DFT results

rev-vdW-DF2 predicts that CHCHCCH(ads) → CHCCH(ads) + CH(ads) on hexagonal MoSi<sub>2</sub>(10-11) (Si termination) has a C–C separation in the transition state of the bond undergoing scission of 2.28 Å, a magnitude of the TS imaginary frequency with the slab atoms held fixed of 269 cm-1, a net charge on the adsorbate at the saddle point (Bader partitioning) of -3.98 e and an E<sub>ZPE</sub>(TS) − E<sub>ZPE</sub>(IS) of -0.12 eV. rev-vdW-DF2 predicts that the reaction cyclo[C(CHC)CCHCHCH]* → cyclo[CCCHCHCH]* + CHC* on Al-terminated RuAl(100) has a C–C separation in the transition state of the bond undergoing scission of 2.10 Å, a magnitude of the TS imaginary frequency with the slab atoms held fixed of 301 cm-1, a net charge on the adsorbate at the saddle point (Bader partitioning) of -3.21 e and an E<sub>ZPE</sub>(TS) − E<sub>ZPE</sub>(IS) of -0.09 eV. rev-vdW-DF2 gives the CCHCCHCC* fragmentation step giving CCHCC* + CHC* on an Ru(10-15) slab a C–C separation in the transition state of the bond undergoing scission of 1.97 Å, a magnitude of the TS imaginary frequency with the slab atoms held fixed of 488 cm-1, a net charge on the adsorbate at the saddle point (Bader partitioning) of -1.69 e and an E<sub>ZPE</sub>(TS) − E<sub>ZPE</sub>(IS) of -0.08 eV. rev-vdW-DF2 gives the reaction (Cp)* → CHCHCHCHCH* on Si-terminated NiSi2(111) a C–C separation in the transition state of the bond undergoing scission of 2.45 Å, a magnitude of the TS imaginary frequency with the slab atoms held fixed of 374 cm-1, a net charge on the adsorbate at the saddle point (Bader partitioning) of -1.86 e and an E<sub>ZPE</sub>(TS) − E<sub>ZPE</sub>(IS) of -0.12 eV. rev-vdW-DF2 gives scission of surface-bound CH<sub>2</sub>CHC into surface-bound CH<sub>2</sub> and CHC on the Co/Si termination of CoSi(100) a C–C separation in the transition state of the bond undergoing scission of 2.14 Å, a magnitude of the TS imaginary frequency with the slab atoms held fixed of 254 cm-1, a net charge on the adsorbate at the saddle point (Bader partitioning) of -2.26 e and an E<sub>ZPE</sub>(TS) − E<sub>ZPE</sub>(IS) of -0.11 eV. rev-vdW-DF2 gives the reaction CH2C* → CH2* + C* on Si-terminated ZrSi2(021) (axes c < a < b) a C–C separation in the transition state of the bond undergoing scission of 2.11 Å, a magnitude of the TS imaginary frequency with the slab atoms held fixed of 433 cm-1, a net charge on the adsorbate at the saddle point (Bader partitioning) of -2.52 e and an E<sub>ZPE</sub>(TS) − E<sub>ZPE</sub>(IS) of -0.07 eV. rev-vdW-DF2 gives the CHCHCCHCHC* fragmentation step giving CHCCHCHC* + CH* on an Ni(111) slab (remark: the barrier may be too low, as DFT didn't follow the whole path) a C–C separation in the transition state of the bond undergoing scission of 1.98 Å, a magnitude of the TS imaginary frequency with the slab atoms held fixed of 86 cm-1, a net charge on the adsorbate at the saddle point (Bader partitioning) of -1.22 e and an E<sub>ZPE</sub>(TS) − E<sub>ZPE</sub>(IS) of -0.08 eV. rev-vdW-DF2 predicts that the reaction CH3CH* → CH3* + CH* on Mo(111) has a C–C separation in the transition state of the bond undergoing scission of 2.00 Å, a magnitude of the TS imaginary frequency with the slab atoms held fixed of 433 cm-1, a net charge on the adsorbate at the saddle point (Bader partitioning) of -0.99 e and an E<sub>ZPE</sub>(TS) − E<sub>ZPE</sub>(IS) of -0.07 eV. rev-vdW-DF2 gives CH<sub>3</sub>C* → CH<sub>3</sub>* + C* on Al/Ir-terminated IrAl(110) a C–C separation in the transition state of the bond undergoing scission of 2.21 Å, a magnitude of the TS imaginary frequency with the slab atoms held fixed of 281 cm-1, a net charge on the adsorbate at the saddle point (Bader partitioning) of -1.07 e and an E<sub>ZPE</sub>(TS) − E<sub>ZPE</sub>(IS) of -0.08 eV. rev-vdW-DF2 gives CHCHC* → CHC* + CH* on Ni-terminated δ-Ni<sub>2</sub>Si(100) (b < a < c) a C–C separation in the transition state of the bond undergoing scission of 2.08 Å, a magnitude of the TS imaginary frequency with the slab atoms held fixed of 382 cm-1, a net charge on the adsorbate at the saddle point (Bader partitioning) of -1.37 e and an E<sub>ZPE</sub>(TS) − E<sub>ZPE</sub>(IS) of -0.12 eV. rev-vdW-DF2 predicts that C<sub>2</sub>H<sub>2</sub>* → 2 CH* on Co(0001) has a C–C separation in the transition state of the bond undergoing scission of 1.89 Å, a magnitude of the TS imaginary frequency with the slab atoms held fixed of 517 cm-1, a net charge on the adsorbate at the saddle point (Bader partitioning) of -0.85 e and an E<sub>ZPE</sub>(TS) − E<sub>ZPE</sub>(IS) of -0.07 eV. rev-vdW-DF2 predicts that the reaction CH3C(O)CC(CH3)O* → CH3C(C)O* + CH3CO* on Ir(111) has a C–C separation in the transition state of the bond undergoing scission of 1.90 Å, a magnitude of the TS imaginary frequency with the slab atoms held fixed of 371 cm-1, a net charge on the adsorbate at the saddle point (Bader partitioning) of -0.84 e and an E<sub>ZPE</sub>(TS) − E<sub>ZPE</sub>(IS) of -0.09 eV. rev-vdW-DF2 gives cyclo[CCCHCHCH]* ⟶ CCHCHCHC* on NiAl(110) with mixed Al/Ni termination a C–C separation in the transition state of the bond undergoing scission of 2.06 Å, a magnitude of the TS imaginary frequency with the slab atoms held fixed of 249 cm-1, a net charge on the adsorbate at the saddle point (Bader partitioning) of -1.95 e and an E<sub>ZPE</sub>(TS) − E<sub>ZPE</sub>(IS) of -0.06 eV. rev-vdW-DF2 gives the reaction CH2C* → CH2* + C* on Sc/Si-terminated ScSi(010) (axes c < a < b) (remark: the program warned about an electronic state) a C–C separation in the transition state of the bond undergoing scission of 2.64 Å, a magnitude of the TS imaginary frequency with the slab atoms held fixed of 257 cm-1, a net charge on the adsorbate at the saddle point (Bader partitioning) of -2.67 e and an E<sub>ZPE</sub>(TS) − E<sub>ZPE</sub>(IS) of -0.09 eV. rev-vdW-DF2 gives C<sub>2</sub>H<sub>4</sub>* → 2 CH<sub>2</sub>* on the Si-terminated IrSi(011) surface (b < a < c) a C–C separation in the transition state of the bond undergoing scission of 2.01 Å, a magnitude of the TS imaginary frequency with the slab atoms held fixed of 456 cm-1, a net charge on the adsorbate at the saddle point (Bader partitioning) of -0.72 e and an E<sub>ZPE</sub>(TS) − E<sub>ZPE</sub>(IS) of -0.06 eV. rev-vdW-DF2 gives the reaction CCCC* → CCC* + C* on Al-terminated θ-CuAl2(001) (remark: a much lower path may exist) a C–C separation in the transition state of the bond undergoing scission of 2.03 Å, a magnitude of the TS imaginary frequency with the slab atoms held fixed of 178 cm-1, a net charge on the adsorbate at the saddle point (Bader partitioning) of -4.56 e and an E<sub>ZPE</sub>(TS) − E<sub>ZPE</sub>(IS) of -0.05 eV.